Computed values

formula, symmetry, case, functional, remark, result, experiment
bixbyite indium(III) oxide, -, Ga(In)-Mo(In) pair, PBE0, -, transition level above valence band (+3/+2) 2.04 eV; transition level above valence band (+2/+1) 2.83 eV, -
ZnInGaO4, R3m, "Se on O's site, site 3a at 0 0 0.36", HSE06 hybrid DFT, further charges may be stable, transition level above valence band (+4/+2) 0.92 eV; transition level below conduction band (+4/+2) 2.11 eV; transition level above valence band (+2/0) 1.10 eV; transition level below conduction band (+2/0) 1.93 eV, -
Ba2SiSe4, P21/m, Se on Si's site, r2SCAN+rVV10 with HSE06 band edges, further charges may be stable, transition level above valence band (+2/+1) 0.42 eV; transition level below conduction band (+2/+1) 2.83 eV; transition level above valence band (+1/0) 0.44 eV; transition level below conduction band (+1/0) 2.81 eV; transition level above valence band (0/-2) 1.68 eV; transition level below conduction band (0/-2) 1.57 eV, -
Al₂Cu₂SeTe₃, "C2, monoclinic", Al(Cu), HSE06 hybrid DFT, further charges may be stable, transition level above valence band (+2/0) 1.20 eV; transition level below conduction band (+2/0) 0.84 eV, -
GeIn₇IrO₈, "F4̄3m, cubic", "Cl(O), Wyckoff 16e, x = 0.88, y = 0.88, z = 0.88", HSE06 hybrid DFT, -, transition level above valence band (+1/0) 1.38 eV; transition level below conduction band (+1/0) 0.00 eV, -
C₂H₈NNaO₆P₂, "P1̄, triclinic", "Cl(O), Wyckoff site 2i, x = 0.24, y = 0.47, z = 0.63", r2SCAN+rVV10 with HSE06 band edges, -, transition level above valence band (+1/-1) 4.42 eV; transition level below conduction band (+1/-1) 2.81 eV, -
BaSrAg2Te2F2, P4mm, Tm on Ag's site, DD-RSH-CAM, further charges may be stable; 4f levels left out, transition level above valence band (+2/+1) 2.04 eV; transition level below conduction band (+2/+1) 0.83 eV; transition level above valence band (+1/0) 2.21 eV; transition level below conduction band (+1/0) 0.65 eV; transition level above valence band (0/-2) 2.57 eV; transition level below conduction band (0/-2) 0.29 eV, -
wurtzite GaN, P63mc, Mg on Ga's site, r2SCAN with HSE06 band edges, -, transition level above valence band (0/-1) 0.14 eV; transition level below conduction band (0/-1) 3.06 eV, "GaN (P63mc): defect level above the valence band 0.2 eV (for Mg, acceptor, approximate value), defect level below the conduction band 0.597 eV (for Mg, trap from generic Mg-related defect, not the shallow acceptor)"
Ca₂O₄Pd, "Pbam, orthorhombic", La(Ca), r2SCAN with HSE06 band edges, further charges may be stable, transition level above valence band (+1/0) 1.71 eV; transition level below conduction band (+1/0) 0.73 eV, -
GaAl2Sb3, Cc, "Sb vacancy, site 4a at 0.12 0.08 0.37", r2SCAN+rVV10 with HSE06 band edges, further charges may be stable, transition level above valence band (+1/-1) 0.38 eV; transition level below conduction band (+1/-1) 1.21 eV; transition level above valence band (-1/-3) 0.92 eV; transition level below conduction band (-1/-3) 0.67 eV, -
3R-copper indium oxide, -, V(Cu), r2SCAN with HSE06 band edges, -, transition level above valence band (0/-1) 0.11 eV; transition level below conduction band (0/-1) 1.58 eV, -
Ca₅O₆Sr, "C2/m, monoclinic", "Li(Ca), 4h site at (0, 0.17, 0.5)", r2SCAN with HSE06 band edges, further charges may be stable, transition level above valence band (0/-1) 0.93 eV; transition level below conduction band (0/-1) 4.27 eV, -
Zn2SeS, P-4m2, V on Zn's site, r2SCAN with HSE06 band edges, -, transition level above valence band (+1/0) 1.55 eV; transition level below conduction band (+1/0) 1.21 eV, -
diindium triselenide, "Cc, monoclinic", "In(Se), 4a position with (x, y, z) = (0.12, 0.42, 0.35)", HSE06 hybrid DFT, further charges may be stable, transition level above valence band (+3/+2) 0.12 eV; transition level below conduction band (+3/+2) 1.36 eV; transition level above valence band (+2/+1) 0.19 eV; transition level below conduction band (+2/+1) 1.30 eV, -
MgHg2S3, Imm2, Hg vacancy, r2SCAN+rVV10 with HSE06 band edges, further charges may be stable, transition level above valence band (+4/+2) 0.20 eV; transition level below conduction band (+4/+2) 1.34 eV; transition level above valence band (+2/0) 0.53 eV; transition level below conduction band (+2/0) 1.01 eV; transition level above valence band (0/-2) 0.76 eV; transition level below conduction band (0/-2) 0.77 eV, -
Al₃As₅Ba₃, "R3̄c, rhombohedral", Alᵢ, HSE06 hybrid DFT, -, transition level above valence band (0/-1) 1.75 eV; transition level below conduction band (0/-1) 0.20 eV, -
magnesia, -, N(O)-V(O) pair, r2SCAN meta-GGA, N_O–v_O(+5) may not be converged, transition level above valence band (+5/+2) -0.82 eV, -
gamma-germanium(IV) nitride, -, "Cr(Ge), 8a position with (x, y, z) = (0.12, 0.12, 0.12)", HSE06 hybrid DFT, further charges may be stable, transition level above valence band (+2/0) 0.74 eV; transition level below conduction band (+2/0) 2.70 eV; transition level above valence band (0/-1) 2.28 eV; transition level below conduction band (0/-1) 1.16 eV; transition level above valence band (-1/-2) 3.26 eV; transition level below conduction band (-1/-2) 0.18 eV, -
Bi₃In₅S₁₂, "C2/m, monoclinic", "In(Bi), Wyckoff site 4i, x = 0.45, y = 0, z = 0.29", r2SCAN with HSE06 band edges, further charges may be stable, transition level above valence band (0/-2) 1.72 eV; transition level below conduction band (0/-2) 0.38 eV, -
BiCu₂LaO₂Se₂, "P4mm, tetragonal", Ni(Cu), r2SCAN with HSE06 band edges, -, transition level above valence band (+1/0) 0.84 eV; transition level below conduction band (+1/0) 0.17 eV, -
MgGa2O4, P4122, "Si on Ga's site, site 4b at 0.5 0.24 0", DD-RSH-CAM, further charges may be stable, transition level above valence band (+1/0) 6.32 eV; transition level below conduction band (+1/0) 0.04 eV, -
BrF₃RbSb, "P1̄, triclinic", Brᵢ, HSE06 hybrid DFT, -, transition level above valence band (+1/0) 1.52 eV; transition level below conduction band (+1/0) 3.25 eV; transition level above valence band (0/-1) 1.66 eV; transition level below conduction band (0/-1) 3.12 eV, -
HfO2, Pca21, Si on Hf's site next to Ti on Hf's site, HSE06 hybrid DFT, Si_Hf–Ti_Hf(-4) may not be converged, transition level above valence band (-3/-4) 5.52 eV; transition level below conduction band (-3/-4) 0.56 eV, -
AsCdNa, "Pnma, orthorhombic", Na(Cd), r2SCAN with HSE06 band edges, -, transition level above valence band (0/-1) 0.02 eV; transition level below conduction band (0/-1) 0.22 eV, -
calcium bismuth tantalate, "Cmc2₁, orthorhombic", Ti(Ta), r2SCAN with HSE06 band edges, further charges may be stable, transition level above valence band (+1/-1) 0.82 eV; transition level below conduction band (+1/-1) 3.43 eV; transition level above valence band (-1/-2) 4.03 eV; transition level below conduction band (-1/-2) 0.22 eV, -
BrGaPo, "P2₁/c, monoclinic", V(Br), r2SCAN+rVV10 with HSE06 band edges, -, transition level above valence band (+1/0) 1.10 eV; transition level below conduction band (+1/0) 1.09 eV; transition level above valence band (0/-1) 1.23 eV; transition level below conduction band (0/-1) 0.97 eV, -
Pt₂SiSnTi₂, "Pm, monoclinic", "V(Si), 1a position with (x, y, z) = (0.25, 0, 0.24)", HSE06 hybrid DFT, -, transition level above valence band (-1/-2) 0.89 eV; transition level below conduction band (-1/-2) 0.55 eV; transition level above valence band (-2/-3) 1.04 eV; transition level below conduction band (-2/-3) 0.40 eV; transition level above valence band (-3/-4) 1.26 eV; transition level below conduction band (-3/-4) 0.18 eV, -
strontium selenite, "P2₁/m, monoclinic", Na(Sr), r2SCAN with HSE06 band edges, further charges may be stable, transition level above valence band (0/-1) 0.83 eV; transition level below conduction band (0/-1) 4.32 eV, -
CuSe₇SiTb₃, "P6₃, hexagonal", Co(Cu), DD-RSH-CAM, 4f levels left out, transition level above valence band (+1/0) 2.26 eV; transition level below conduction band (+1/0) 0.29 eV, -
lanthanum oxyselenide, "P3̄m1, trigonal", Seᵢ, HSE06 hybrid DFT, -, transition level above valence band (0/-2) 1.52 eV; transition level below conduction band (0/-2) 1.86 eV, -
O₆PbTi₂, "C2/m, monoclinic", Al(Pb), HSE06 hybrid DFT, -, transition level above valence band (+3/-1) 1.53 eV; transition level below conduction band (+3/-1) 0.70 eV, -
rubidium niobate, "P4mm, tetragonal", "V(O), Wyck. 2c, x/a = 0.5, y/b = 0, z/c = 0.6", HSE06 hybrid DFT, further charges may be stable, transition level above valence band (+2/+1) 3.01 eV; transition level below conduction band (+2/+1) 0.06 eV, -